With RPBE//r²SCAN+rVV10, we obtain for the reaction PH3(g) + H* → PH2* + H2(g) (exchange with a surface group; the two bonds swap partners) at a surface Si atom on H-covered Si(001)-2×1, strained by +1.5% in its plane (periodic surface cell, 2.44 nm²) (remark: not checked against measurements) an adsorption energy before reaction (negative if bound) of 0.21 eV, a reaction energy from separated reactants to separated products of -0.06 eV, an energy of the adsorbed products relative to the separated reactants, before desorption of -0.05 eV and an E_des (product) of -0.01 eV. Calculations on the etch step (*O)3Si(OH) + HF(g) → (*O)2SiF(OH) + *OH (HF breaking the Si-O back bond) on amorphous SiO2 with 4.1 OH per nm² (at a site where one Si atom starts bonded to O at 1.59, O at 1.61, O at 1.64, O at 1.65 Å, 1.45 nm² cell) with ωB97M-V//r²SCAN+rVV10 with a CCSD(T) cluster correction (remark: not checked against measurements; one patch of a glass that a learned potential made; one site of one small amorphous model; the surface is metastable, as it has a lower form) yield an adsorption energy before reaction (negative if bound) of -0.60 eV and a reaction energy relative to the separated reactants of -0.11 eV. Calculations on the etch step (*N)SiF3 + FNO(g) → *N(NO) + SiF4(g) (FNO breaking the last Si-N back bond; once the site has reacted with 2 HF) on amorphous Si3N4 with 4.3 F and 4.3 NH per nm² (at the Si that starts bonded to F at 1.57, F at 1.58, F at 1.58 and N at 1.67 Å, whose 1.67 Å bond breaks, 1.16 nm² cell) with r²SCAN+rVV10 (remark: not checked against measurements; one patch of a glass that a learned potential made; one site of one small amorphous model; the surface is metastable, as it has a lower form) yield a reactant adsorption energy (negative if bound) of -0.48 eV. With RPBE//r²SCAN+rVV10, we obtain for the reaction SiH2Cl2(g) → SiHCl2* + H* (dissociative adsorption; SiHCl2 goes to the Ge atom and H to the Si atom) at neighbouring atoms of two dimers in one row (bare Si and bare Ge) on clean Si(001)-2×1 (2.36 nm² cell) (remark: not checked against measurements) an adsorption energy before reaction (negative if bound) of 0.19 eV.